First-principles data

TiSiC2 (P63mc) was studied in WC, where its calculated lowest direct bandgap equals 1.187 eV.

KZnP (P-6m2) was studied in DFT-HSE06, where its calculated lowest direct bandgap equals 1.602 eV, its isotropic shear modulus μ (Hill approximation) equals 26.70 GPa, its E_VRH equals 65.22 GPa, its elastic stiffness c11 equals 120.0 GPa, its elastic stiffness c12 equals 34.33 GPa and its elastic stiffness c13 equals 6.75 GPa.

Within DFT-HSE06, BaScAuTe3 (Cmcm) (-2.4% biaxial strain in the (001) plane) is found to have a calculated lowest direct bandgap of 1.109 eV, an elastic strain energy of 11.00 meV atom⁻¹ and an average in-plane normal stress (+ tensile, − compressive) of -2.539 GPa.

ClCsI5Nb (P1) was studied in M05-2X, where its calculated lowest direct bandgap equals 3.825 eV.